Formula	Space group	Case	Theory	Total energy per atom referenced to zero strain [meV/atom]	Mean in-plane normal stress in the tension-positive convention [GPa]
hexagonal AgAl2CuO4	P-6m2	(0001) biaxial strain, ε = -2.4%	LDA+U	14.98	-10.38
Mg2CdHgTe4	P3m1	+1% biaxial strain in the (0001) plane	SevenNet-l3i5+D3(BJ) (machine-learned potential)	1.187	0.555